Within hybrid DFT (HSE06), cubic barium chloride is found to have a calculated energy gap of 6.91 eV.

Mg₅ZnIn₄ [P4/mmm] was studied in DFT (r2SCAN), where its per-atom electron population of the occupied Zn(3d) states equals 10, its DOS-weighted average of E − EF over occupied Zn 3d states equals -7.61 eV, its per-atom electron population of the occupied In(5s) states equals 1.4, its DOS-weighted average of E − EF over occupied In 5s states equals -5.45 eV, its per-atom electron population of the occupied In(5p) states equals 2.8 and its DOS-weighted average of E − EF over occupied In 5p states equals -3.05 eV.

RhPdZnGa [P4mm] was studied in DFT (r2SCAN) (remark: metallic, and in good metals electrons carry most of the heat), where its electronic heat conductivity λe at room temperature by the Wiedemann–Franz–Lorenz law equals 82 W/(m·K), its Pugh's ductility index (B/G) equals 3.23, its longitudinal sound velocity vL equals 4.99 km s⁻¹, its vt equals 2.34 km s⁻¹, its mean sound velocity vm equals 2.63 km s⁻¹, its Debye temperature equals 327 K and its minimum lattice thermal conductivity equals 0.94 W/(m·K).

Within DFT (r2SCAN), thallium chlorate [R3m] is found to have a per-atom electron population of the occupied O(2p) states of 4.7 and an occupied O 2p band center relative to the valence band maximum of -2.72 eV.

Within DFT (r2SCAN), Sr3Cu2FeO9 [P-3m1] is found to have a calculated energy gap of 0.00 eV.

Na₂InNpS₄ [P2/m] was studied in DFT (r2SCAN), where its convex hull distance ΔE_hull equals 43 meV/atom, its cohesive energy (E_coh) equals 4.06 eV per atom, its crystallographic density Dx equals 4.81 g/cc and its formation energy with SOC equals -1.430 eV per atom.

Within r2SCAN+rVV10, Rb2AgU3S8 [Cm] is found to have a conduction-band effective mass of 1.30 m_e.

Within r2SCAN+rVV10, TiGeSe3 [P-1] is found to have an electron effective mass at 3° from [11̄0] of 1.2 m_e, an electron effective mass at 3° from [110] of 3.0 m_e and an electron mass 2° off the ab-plane normal of 26 m_e.

Within r2SCAN+rVV10, Cd₅SeS₄ [R3m] is found to have a bulk modulus B of 61 GPa.

Within DFT (r2SCAN), ZrCrB4 [Pbam] is found to have a Vzz(Zr) of -3.10 ×10²¹ V/m², a (Vxx − Vyy)/Vzz at the Zr site of 0.07, a Zr NQCC (absolute value) of 13.2 MHz, a highest nuclear quadrupole resonance frequency of zirconium of 3.95 MHz, a Vzz(Cr) of -1.87 ×10²¹ V/m² and a (Vxx − Vyy)/Vzz at the Cr site of 0.77.

BaSrMgSbP [Cmc2₁] was studied in r2SCAN + SOC, where its spin splitting of the valence band equals 9 meV, its valence-band linear Rashba/Dresselhaus spin-splitting coefficient equals 0.46 eV Å, its conduction band spin-splitting energy equals 0.00 meV and its linear spin-splitting coefficient of the conduction band equals 0.10 eV Å.

Within DFT (r2SCAN), Ca₂Pd₄Bi₃ [Cmce] is found to have an imaginary part of the dielectric constant due to interband transitions at 0.5 eV of 71, an imaginary part of the dielectric constant due to interband transitions at 0.75 eV of 46, an imaginary part of the dielectric constant due to interband transitions at 1 eV of 38, an imaginary part of the dielectric constant due to interband transitions at 1.25 eV of 25, an imaginary part of the dielectric constant due to interband transitions at 1.5 eV of 19 and an imaginary part of the dielectric constant due to interband transitions at 2 eV of 13.